First-principles data

The (10-10) surface of PbAl2ZrO6 (P-3m1) (11.9 Å film) was studied in HSEsol, where its electron affinity χ equals 2.6 eV.
CuAg$_{4}$ (I4/m) was studied in SevenNet-0 (machine-learned potential), where its average volume per atom equals 17 Å3/atom.